First-principles data

NH3 adsorption complex on clean Nb(110), molecular adsorption, coverage 0.81 nm⁻² by r2SCAN+rVV10 → d_min(N_ads-Nb_surf) 2.33 angstrom, largest change in d(N–H) from the free to the adsorbed molecule 0.004 angstrom